the Na₂S₂O₇(010) surface [P1̄] (O termination above O and Na, from the bulk band edges) was studied in DFT-HSE06, where its ionization potential equals 8.95 eV.

Within DFT-r2SCAN, the low-temperature Ni₃Sn₂(001) surface (Sn termination above 3 Ni) is found to have a tensile surface stress averaged over directions of 1.7 N/m.

Within RPA+ on HSE06's orbitals, interstitial In (Inᵢ) diffusion in corundum Al₂O₃ (q = +3) (remark: r2SCAN's value in the smaller cell, where this and the later corrections are taken, differs from the larger cell's by 0.22 eV; this method missed its lab check) is found to have a migration barrier (in all three dimensions) of 3.47 eV.

Within DFT-HSE06, the Cu₂B₂SeS₃(111̄) surface [C2] (Se termination above CuB, from the bulk band edges) is found to have an ionization potential of 5.72 eV.

Si on Hf's site next to a vacancy of Hf in HfO2 [Pca21] was studied in DFT-HSE06 (remark: Si_Hf–v_Hf(-4) may not be converged; v_Hf(-4) may not be converged; v_Hf can rearrange into a lower defect), where its binding energy (positive if they attract) (Fermi level at mid-gap) equals 1.41 eV and its binding energy (positive if they attract) (Fermi level at the conduction band's bottom) equals -0.73 eV.

A V(Bi) center in Ba₂MgBi₂ [Cmc2₁] (4a position with (x, y, z) = (0, 0.44, 0.79)) was studied in DD-RSH-CAM, where its transition level above valence band (+2/+1) equals 0.47 eV, its transition level below conduction band (+2/+1) equals 0.59 eV, its transition level above valence band (+1/0) equals 1.00 eV and its transition level below conduction band (+1/0) equals 0.06 eV.

Within r2SCAN with HSE06 band edges, a Li(Be) center in bromellite (BeO) (remark: further charges may be stable) is found to have an emission width at 300 K (electron capture at charge 0) of 0.91 eV.

Within r2SCAN+U, the Sc₂V₄O₉(001) surface [P2/c] (V termination above 3 O and Sc) is found to have an outer atoms move out from slab middle (V) of -0.55 Å.

Within DFT-HSE06, a Mg(In) center in Cu₂In₂SeS₃ [C2] is found to have a transition level above valence band (0/-1) of 0.05 eV and a transition level below conduction band (0/-1) of 1.04 eV.

Within DD-RSH-CAM, a F(S) center in α-La₂S₃ (4c lattice site at (0.01, 0.25, 0.39) in reduced coordinates) is found to have a transition level above valence band (+1/0) of 1.90 eV and a transition level below conduction band (+1/0) of 0.02 eV.

the olivine-type Mg₂GeS₄(201) surface (S (out of 3 S) termination above half a layer of Mg, MgS, 2 S (out of 3 S) and Ge) was studied in DFT-r2SCAN, where its filled surface states above valence top equals 0.26 eV and its tensile surface stress averaged over directions equals 0.4 N/m.

Within r2SCAN+rVV10 with HSE06 band edges, a V(Ag) center in Ag₂CdSiSe₃S [Cm] is found to have a transition level above valence band (0/-1) of 0.11 eV and a transition level below conduction band (0/-1) of 1.41 eV.

Within DFT-r2SCAN, the Y₃Co₂Ge₄(100) surface [C2/m] (half a layer of Y termination above Ge) is found to have a work function of 2.97 eV.

Within DFT-r2SCAN, the CaSnF₆(100) surface [Fm3̄m] (F termination above CaSnF₄) is found to have an outer atoms move out from slab middle (F) of 0.01 Å.

the Cs₂KVF₆(011̄2) surface [R3̄m] (half a layer of Cs termination above F, from the bulk band edges) was studied in DFT-HSE06, where its ionization potential equals 4.26 eV.

A neutral Pt vacancy in L12 Pt3In [Pm-3m] (Pt-rich) was studied in DFT-r2SCAN, where its unrelaxed formation energy equals 1.35 eV and its change of net moment equals 0.0 μB.

A randomly mixed alloy of Bi₀.₆₂₅Lu₀.₃₇₅VO₄ [I4₁/amd] was studied in DFT-HSE06, where its gaps to the conduction edge at other points (Γ) equals 4.18 eV.

Within DFT-r2SCAN, a randomly mixed alloy of Lu₂Ru₁.₂₅Ti₀.₇₅O₇ [Fd3̄m] is found to have a mean sizes of spin moments in atomic spheres (Ru) of 1.18 μB.

Within DFT-HSE06, the V(Al)-Ga(Al) complex in AlN (remark: Ga_Al–v_Al can rearrange into a lower defect; v_Al can rearrange into a lower defect) is found to have a binding energy (positive if they attract) (Ga_Al(0) + v_Al(+1) → Ga_Al–v_Al(+1)) of 0.01 eV, a binding energy (positive if they attract) (Ga_Al(0) + v_Al(0) → Ga_Al–v_Al(0)) of 0.01 eV, a binding energy (positive if they attract) (Ga_Al(0) + v_Al(-1) → Ga_Al–v_Al(-1)) of 0.03 eV, a binding energy (positive if they attract) (Ga_Al(0) + v_Al(-2) → Ga_Al–v_Al(-2)) of 0.02 eV and a binding energy (positive if they attract) (Ga_Al(0) + v_Al(-3) → Ga_Al–v_Al(-3)) of 0.00 eV.

Within r2SCAN+rVV10, the Zr₂TiTe₆(101̄) surface [C2/m] (Te termination above Zr) is found to have a work function of 5.09 eV.

Within r2SCAN with HSE06 band edges, a Na(Cd) center in Na₁₄Cd₂O₉ [P3̄] (remark: further charges may be stable) is found to have an emission width at 300 K (electron capture at charge 0) of 0.50 eV.

A random alloy of Bi2O2Te0.625Se0.375 [I4/mmm] was studied in DFT-HSE06 (remark: The cell didn't keep the structure that is given, since the atoms of one kind of site moved 0.09 Å together, so its values are those of a distorted form), where its calculated band gap equals 0.75 eV.

Within DFT-r2SCAN, the YBi₂ScO₆(112̄0) surface [R3] (O termination above O, O and YBi₂Sc, from the bulk band edges) is found to have an electron affinity of 2.72 eV.

PbPuTiO6 [P-31c] was studied in DFT-r2SCAN, where its magnetisation equals 0.17 T.